Simulation summary

crystal & case & theory & remark & relative energy of the transition state (zero: separated neutral dangling bond and H$_2$S gas molecule) [eV] \\
\hline
silicon dangling bond back-bonded to one oxygen and two germanium atoms near the interface of HfO$_2$/SiO$_2$ on Si$_{0.75}$Ge$_{0.25}$(001) biaxially strained to match silicon & 0.4 Å into the Si0.75Ge0.25 from interface 4, the lower (001) face of Si0.75Ge0.25 against SiO2, total charge 0, reaction: among the atoms of Si• + H2S, a step that breaks Hf-S and forms Si-S and Hf-H & r2SCAN+rVV10 & one path at one site in one model; a more direct path may be much lower; not checked against measurements & -0.34 \\